At the r²SCAN level, an O atom (bonded to 2 In and 1 Ga; 2.61 Å from the defect) at interstitial H (charge +1; as a hydroxyl; nearest metals Zn at 2.5 Å, In at 2.6 Å, Ga at 2.6 Å, In at 2.7 Å and In at 3.0 Å) in non-crystalline In–Ga–Zn oxide with [In]:[Ga]:[Zn] = 4:1:1 (remark: not checked against measurements; a learned potential made the glass; without the cell's charged background, about 0.2 eV higher per unit of positive charge; with the core hole its sign may differ) shows an O 1s binding energy shift in the initial-state approximation, relative to the O mean in the pristine film of -0.36 eV and an initial-state O 1s core-level shift (CLS) from the same atom's binding energy in the pristine structure of -0.39 eV.